Crystal, Symmetry, System, Method, Remark, Result, experimental value
Ta2Nb4As3N3, Cm, -, r2SCAN, -, density 9.792 g/cm³; mean distance to the nearest neighbour 2.354 Å; lattice constant a 11.79 Å; lattice constant b 3.228 Å; lattice constant c 9.234 Å; β of the conventional cell 105.1 °, -
SrCaY4O8, No. 38, (001) in-plane biaxial strain of +2.4%, r2SCAN, -, longest distance from Ca to its first shell of neighbours 2.319 Å; strain normal to the (001) plane -1.685 %, -
Sc4AsSe4, No. 12, fixed Sc4AsTe4 cell, HSEsol, -, calculated band gap 0.0 eV, -
KTlAu2I4, I222, -, PBEsol, doubtful: two programs disagree under PBEsol, hole mass (harmonic mean over directions) 2.245 m_e, -
La2Co3Ga, No. 166, -, MACE-MPA-0 (machine-learned potential), -, volume 17 Å³ per atom, -
ScTlS2, R-3m, -, PBEsol, -, elastic constant C13 36.27 GPa; elastic constant C33 110.8 GPa; elastic constant C44 33.83 GPa; Poisson's ratio (Hill average) 0.258; longitudinal speed of sound in a polycrystal 4.170 km/s; transverse speed of sound in a polycrystal 2.382 km/s, -
InS2, No. 164, -, rev-vdW-DF2, -, volume 21 Å³ per atom, -
cuprite Cu2O, -, "[110], [001] shear strain component = +6.75%", MS2, -, calculated smallest direct gap 0.572 eV, "unstrained Cu2O (cuprite, Pn-3m): band gap 2.0 eV"